Simulation summary

When gallium trichloride (GaCl3) [P-1, No. 2] (at 2 gigapascals) is calculated with r²SCAN+D3(BJ), the crystal density is 3.111 g/cm^3, the nearest-neighbor distance averaged over all atoms is 2.145 Å, the shortest Ga–X distance (X in the first shell) is 2.100 Å, the longest Ga–neighbour distance in the first coordination sphere is 2.352 Å and the relative volume change is -17.54 %. Experimentally, GaCl3 (triclinic, P-1) at ambient pressure has a density of 2.47 g/cm³. We ran PBEsol+DMFT on CaFeSi2 [Cmcm] (at 7.5 GPa) and found that its highest long-lived on-site d-electron moment in the paramagnetic (PM) phase is 0.442 μ_B, its max. d-shell μ_inst is 1.671 μ_B and its effective mass enhancement is 1.417. When Cu12 Fe1 In3 [P4/mmm, No. 123] is calculated with PBEsol, the K_0 is 139 GPa. When Mg2 O6 Sr1 U1 [R-3, No. 148] is calculated with MACE-MPA-0 (machine-learned potential), the cell volume per atom is 14.3 A^3/atom.